We ran HISS on the (10-10) surface of IrCo (P-3m1) (6.9 Å film) and found that its total magnetic moment per atom is 1.2 μB per atom.

We ran DFT-LDA on a thin (110)-oriented layer of MnFe2PdNi2 (thickness: approx. 7 Å, indexing: ordered cell, substitution: Pt for outermost Mn) and found that its total magnetic moment per atom is 1.5 μB per atom.

When MoRhCo2 (11-20) (P3m1, #156) (4.0-Å-thick slab) is calculated with hybrid DFT (HSE06), the total magnetic moment per atom is 1.1 μB per atom.

When HfVAu4 (P4/mmm, #123) is calculated with DFT (PBEsol), the total magnetic moment per atom is 0.3 μB per atom.

When the (100) surface of Mn4Co3Ni (I4/mmm) (6.0 Å film) is calculated with HSE12, the total magnetic moment per atom is 2.8 μB per atom.

We ran hybrid DFT (HSE06) on a two-dimensional (2D) nanosheet of MnAsS4 (C2/m, #12) (1-layer) and found that its total magnetic moment per atom is 0.4 μB per atom.

We ran DFT (PBEsol) on TmAgSe2 (001) (P212121, #19) (6.8-Å-thick slab) and found that its total magnetic moment per atom is 0.5 μB per atom.

When FeCo4Pt (10-10) (P6/mmm, #191) (6.9-Å-thick slab) is calculated with hybrid DFT (HSE06), the total magnetic moment per atom is 1.9 μB per atom.

When Cs2RbMnO4 (100) (Imm2, #44) (15.7-Å-thick slab) is calculated with DFT (PBEsol), the total magnetic moment per atom is 0.2 μB per atom.

We ran DFT-LDA on LaCoPO (100) (P4/nmm, #129) (3.9-Å-thick slab) and found that its total magnetic moment per atom is 0.0 μB per atom.

When CrSnO4 (100) (I-4m2, #119) (7.6-Å-thick slab) is calculated with DFT (PBEsol), the total magnetic moment per atom is 0.3 μB per atom.

We ran hybrid DFT (HSE06) on Gd2SCl4 (C2/c, #15) and found that its total magnetic moment per atom is 2.0 μB per atom.